VO (R-3m) was studied in PBE (remark: doubtful), where its hole mass (harmonic mean over directions) equals 3.511 m_e.

ordered Hg$_{0.5}$Zn$_{0.5}$S (P3m1) was studied in PBE+D3(BJ), where its volume equals 22.5 Å³ per atom.